First-principles data

DFT-r2SCAN predicts that intermetallic SrPdPt2Ga4 (space group R-3m) has a lightness (L*) of 82, a color coordinate a* of -4, a b* value of 20 and a CIELAB chroma of 21.
DFT-r2SCAN predicts that Ru2ScSiC (space group Cmcm) has a lightness (L*) of 76, a color coordinate a* of 1, a b* value of 4 and a CIELAB chroma of 4.
DFT-r2SCAN gives intermetallic CaAg6Ga2 (space group P4/mmm) a lightness (L*) of 90, a color coordinate a* of -1, a b* value of 6 and a CIELAB chroma of 6.
DFT-r2SCAN predicts that yttrium platinum aluminum silicide (Y2Pt3AlSi4) (space group P-4m2) has a lightness (L*) of 73, a color coordinate a* of 1, a b* value of 1 and a CIELAB chroma of 1.
DFT-r2SCAN predicts that barium nickel silicide (BaNi2Si) (space group Pmmn) has a lightness (L*) of 78, a color coordinate a* of -3, a b* value of 9 and a CIELAB chroma of 10.
r²SCAN+rVV10 gives potassium nitride (K2N3) (space group Fdd2) a lightness (L*) of 59, a color coordinate a* of -3, a b* value of 23 and a CIELAB chroma of 23.
DFT-r2SCAN predicts that intermetallic Sr3Ni4Zn2 (space group C2/m) has a lightness (L*) of 78, a color coordinate a* of 0.00, a b* value of 2 and a CIELAB chroma of 2.
r²SCAN+rVV10 gives thallium tin bromide (TlSn2Br6) (space group C2/m) a lightness (L*) of 49, a color coordinate a* of 17, a b* value of 13 and a CIELAB chroma of 21.